DFT results

trigonal (CNCl)(CCl₄) (space group P3m1, No. 156); r²SCAN+D4; calculated E_g (direct): 4.36 eV
hexagonal Zr₂V₃Fe (space group P6₃/mmc, No. 194); r²SCAN; magnetic moment per atom: 0.00 Bohr magnetons per atom
orthorhombic Rb₄Mg₂FeCl₁₁ (space group Amm2, No. 38); r²SCAN+U+rVV10; maximum local moment m_max: 3.89 μB; magnetisation μ_0M: 0.00 T; magnetic energy difference ΔE = E_other − E_FM (lowest-energy other order): -159.7 meV per magnetic atom
trigonal CsAu₃S₂ (space group P3̄m1, No. 164); HSE; calculated E_g (direct): 2.70 eV; calculated SOC-corrected band gap: 2.40 eV
Fr3AuSn4 (space group Imm2); HSE; calculated E_gap: 1.14 eV
Bi2O2Se (space group C2/m); HSE06+D3; calculated E_g (direct): 1.59 eV; crystallographic density D_x: 8.91 g cm⁻³
hexagonal ThIr₅ (space group P6/mmm, No. 191), compare: mixture; RPBE against the same mixture; RPBE energy relative to the mixture of competing phases: 25 meV atom⁻¹
rhombohedral KYb(CO₃)₂ (space group R3̄, No. 148); r²SCAN (remark: the magnetic order is undecided); maximum local moment m_max: 0.93 μB; magnetisation μ_0M: 0.08 T; magnetic energy difference ΔE = E_other − E_FM (lowest-energy other order): 0.0 meV per magnetic atom